Computed values

GFN1-xTB (tight binding) run on Nb3WS4Se4, sheet, +3% uniaxial strain in its plane, at right angles to a shortest lattice vector finished: density of states within about 0.2 eV of the Fermi energy = 0.879 states/eV per atom, energy difference ΔE with respect to the unstrained lattice = 4.763 meV atom⁻¹, uniaxial membrane stress (negative in compression) = 1.501 N/m
GFN1-xTB (tight binding) run on B2NAs (space group C2/m, No. 12) (remark: doubtful: the cells may differ in a second way, such as a distortion that only some of them made, so their differences needn't come from the stated change) finished: density of states within about 0.2 eV of the Fermi energy = 0.102 states/eV per atom
DFT (r2SCAN) run on TiMo (space group R-3m), at 6 GPa finished: density of states within about 0.2 eV of the Fermi energy = 1.090 states/eV per atom, average vF = 4.502 10⁵ m/s
DFT (PBEsol) run on Na2H2NI (space group Pm, No. 6) finished: density of states within about 0.2 eV of the Fermi energy = 0.114 states/eV per atom